DFT results

DFT-PBEsol gives HgSiO₃ [C2/m, #12] a crystal density of 7.871 g/cm³, an average nearest-neighbour interatomic distance of 1.829 Å, a cell parameter a of 14.53 Å, a b of 2.798 Å, a lattice parameter c of 5.898 Å and a β angle of the conventional unit cell of 103.1 deg.
PET-OMat-S (machine-learned potential) gives GeSiO4 [Cmmm] (-2% uniaxial strain along [001]) a volume per atom of 9 Å³/atom.